Computed values

Formula & System & Theory & Remark & Log10 of the uptake rate on Co(0001) over that on SiO2 (150 °C) & Log10 of the uptake rate on Co(0001) over that on SiO2 (250 °C) \\
\hline
clean (0001) surface of cobalt in comparison with amorphous SiO$_{2}$ bearing 4.1 OH per square nanometer & initial uptake of trimethylaluminium with no inhibitor, precursor gas at 10 Pa & transition-state theory on r²SCAN+rVV10 (no better than guessing on published processes) & this method missed its lab check on sticking probabilities; first steps on ideal surfaces, not a film's selectivity; one patch of a glass that a learned potential made; the slab has a lower form; this approach missed its lab check on selectivity; uptake on Co(0001) may be too high & 0.0 & -0.1 \\